ceria (CeO2) (Fm-3m), -1% biaxial strain in the (111) plane
functional: LDA
remark: doubtful
mean electron effective mass: 3.25 electron masses

HgIn₂S₄ (mercury thioindate) (P4̄2m)
functional: r²SCAN
mean electron effective mass: 0.18 electron masses

La₄HfZr₂O₁₂ (R3̄), uniaxial strain ∥ [112̄0]: +2%, transverse dimensions constant
functional: GGA-PBE
mean electron effective mass: 1.39 electron masses

ordered Hf₀.₅Zr₀.₂₅Ti₀.₂₅O₂ (Cm), ε_biax = -3% in the (010) plane
functional: r²SCAN
mean electron effective mass: 0.98 electron masses

Nb₂O₅ (diniobium pentoxide) (Pbam)
functional: r²SCAN
remark: doubtful
mean electron effective mass: 1.06 electron masses
experiment: Nb2O5 (phase not stated): electron mass = 3 m_e (density-of-states)

SrPbAsI (Pmm2)
functional: GLLB-SC
remark: doubtful
mean electron effective mass: 0.82 electron masses

SnS (stannous sulfide), nanosheet
functional: GGA-PBEsol
remark: doubtful
mean electron effective mass: 0.15 electron masses

CdMg4O5 (I-4m2)
functional: GGA-PBEsol
mean electron effective mass: 0.34 electron masses